In<sub>2</sub>S (R-3m, rhombohedral), lead dopant on an indium site (3-fold site), 1 out of 16 by r2SCAN → lattice parameter along the a axis 3.949 Å, cell length c 34.55 Å, average distance from the dopant site to its 3 nearest neighbors 2.920 Å, volumetric strain based on volume per atom 2.715 %
ordered In<sub>0.6</sub>Al<sub>0.4</sub>N (Imm2, orthorhombic), neutral indium-site vacancy (site 2 of 2), supercell of 30 atoms by r2SCAN → net spin magnetization integrated over the cell 3 Bohr magnetons, largest atomic spin magnetic moment 0.672 Bohr magnetons
NiCu5Al6 (Cmmm) by HSE12s → mean density of states in a window of roughly ±0.4 eV centred on E<sub>F</sub> 0.173 states/eV per atom
K3Cl2I (P-3m1), (11-20) surface, 6.9 Å film by HSE06 → computed min. direct gap 4.374 eV
Cd<sub>2</sub>HgZn<sub>3</sub>S<sub>6</sub> (P3m1, trigonal), indium dopant on a zinc site (site 1 of 3), 1 out of 12 by HSE06 → computed widest band gap in the vicinity of the Fermi level 1.379 eV, computed E<sub>LUMO</sub> − E<sub>HOMO</sub> 0.000 eV
V<sub>2</sub>FeS<sub>4</sub> (C2/m, monoclinic) by BLYP (remark: doubtful) → alloy formation enthalpy from the C2/m parent compounds V<sub>3</sub>S<sub>4</sub> and Fe<sub>3</sub>S<sub>4</sub> -9.167 meV atom⁻¹
half-Heusler HfPtPb, (110) facet, 11.3 Å thick layer by HISS (remark: doubtful: it includes the strain energy of another functional's geometry) → E<sub>surf</sub> 1.80 J m-2
HfTaS2Se2 (C2/m), sheet, 2 layers by r²SCAN+D3(BJ) → cleaving energy 0.43 J m-2
ScIn<sub>2</sub>Al<sub>3</sub>N<sub>6</sub> (Cm, monoclinic), germanium dopant on an aluminum site (site 2 of 3), 1 out of 9 by vdW-DF-cx (remark: doubtful: it includes the strain energy of another functional's geometry) → substitutional energy 3.68 eV
ordered InP<sub>0.5</sub>Sb<sub>0.5</sub> (Cm, monoclinic) by HSE06 → computed min. direct gap 0.457 eV, hole effective mass (harmonic mean over directions) 0.092 m_e
BaY3Ru, (001) film, about 13 Å thick (on the ordered crystal's own axes), with Sr for the outermost Ba by PBEsol → workfunction 2.94 eV
CoPt8 (I4/mmm), (110) surface, 17.5 Å film by HSE06 → computed bandgap energy 0.00 eV
Nb2W3Mo6 (C2/m) by PET-OMAD-S (machine-learned potential) → Hill-averaged shear modulus G<sub>H</sub> 89.19 GPa, Young's modulus (Voigt–Reuss–Hill average) 238.9 GPa, Hill-averaged Poisson ratio 0.339, longitudinal wave velocity of the polycrystalline aggregate 5.401 km/s, aggregate shear-wave velocity V<sub>S</sub> 2.665 km/s, Debye temperature from elastic constants 355.1 K
Sc<sub>3</sub>Rh (Pnma, orthorhombic), (010) facet, 8.4 Å thick layer by HSE12s (remark: doubtful: it includes the strain energy of another functional's geometry) → E<sub>surf</sub> 1.37 J m-2
Mg<sub>2</sub>ScSn<sub>3</sub> (Cmmm, orthorhombic), (010) facet, 21.4 Å thick layer by r2SCAN → workfunction 3.80 eV
Mg<sub>4</sub>SnSb (P4/mmm, tetragonal), neutral antimony-site vacancy, supercell of 48 atoms by r2SCAN (remark: doubtful) → mean density of states in a window of roughly ±0.4 eV centred on E<sub>F</sub> 0.305 states/eV per atom
MgCdZnSe<sub>2</sub>S (C2, monoclinic) by r2SCAN → effective mass of electrons 0.17 m_e
ZrCuSn (P-6m2, hexagonal), (11-20) facet, 4.4 Å thick layer by r2SCAN → mean density of states in a window of roughly ±0.2 eV centred on E<sub>F</sub> 0.718 states/eV per atom
InAu<sub>3</sub>Sn (Pmmn, orthorhombic) by PBEsol → mean density of states in a window of roughly ±0.2 eV centred on E<sub>F</sub> 0.445 states/eV per atom
Ba<sub>2</sub>Au<sub>4</sub>AgGa<sub>3</sub> (P-4m2, tetragonal), lithium dopant on a gallium site (4-fold site), 1 out of 12 by PBEsol → mean density of states in a window of roughly ±0.4 eV centred on E<sub>F</sub> 0.481 states/eV per atom
VMoO<sub>5</sub> (Cm, monoclinic), selenium dopant on an oxygen site (next to 1 Mo), 1 out of 20 by rev-vdW-DF2 → mean density of states in a window of roughly ±0.4 eV centred on E<sub>F</sub> 0.343 states/eV per atom
BaPdSn (P2<sub>1</sub>3, cubic), (001) facet, 3.5 Å thick layer by SevenNet-0 (machine-learned potential) → E<sub>surf</sub> 0.56 J m-2
CaNi<sub>4</sub>Si<sub>2</sub> (I4/mcm, tetragonal), (101) facet, 5.1 Å thick layer by PBEsol (remark: doubtful: the cells may differ in a second way, such as a distortion that only some of them made, so their differences needn't come from the stated change) → E<sub>surf</sub> 1.64 J m-2
hcp Ni (P6<sub>3</sub>/mmc, hexagonal), substitutional rhenium atom, 1 out of 36 by PBEsol → mean density of states in a window of roughly ±0.4 eV centred on E<sub>F</sub> 1.631 states/eV per atom, near-E<sub>F</sub> spin polarization -54.47 %, largest atomic spin magnetic moment 0.657 Bohr magnetons
TiTa<sub>2</sub>VSi<sub>8</sub> (C2, monoclinic), neutral silicon-site vacancy (next to 4 Si, 2 Ta, 1 Ti and 1 V), supercell of 36 atoms by r²SCAN+SOC → mean density of states in a window of roughly ±0.4 eV centred on E<sub>F</sub> 0.402 states/eV per atom
Ge<sub>7</sub>SbSi<sub>16</sub> (P-3m1, trigonal), two solute atoms far from each other by HSE06 (remark: doubtful: it includes the strain energy of another functional's geometry) → pair interaction energy (negative = attractive) 0.162 eV
fluorite-type CoSi2 (Fm-3m) by HSE06 → mean density of states in a window of roughly ±0.4 eV centred on E<sub>F</sub> 0.280 states/eV per atom
SbAt<sub>3</sub> (R-3, rhombohedral), freestanding sheet, 2-layer slab by HSE06+D3(BJ) → computed bandgap energy 2.06 eV
Hf10PtSb5 (C2), neutral Sb-on-Hf antisite (15-fold site), 32-atom cell, from the pure elements by HSE06 (remark: doubtful: it includes the strain energy of another functional's geometry) → E<sub>form</sub> 1.74 eV
BaLaTe<sub>2</sub> (P6<sub>3</sub>/mmc, hexagonal), neutral barium-site vacancy, supercell of 32 atoms by r2SCAN → average displacement of first-nearest-neighbor atoms away from the defect site 0.021 Å, maximum host-atom displacement 0.026 Å
Nb<sub>2</sub>VMo (Fm-3m, cubic), neutral molybdenum-on-vanadium antisite defect, supercell of 32 atoms by HSE06 → mean density of states in a window of roughly ±0.4 eV centred on E<sub>F</sub> 0.960 states/eV per atom
Y<sub>4</sub>CoPd (C2/c, monoclinic), (010) facet, 13.1 Å thick layer by r2SCAN → E<sub>surf</sub> 0.85 J m-2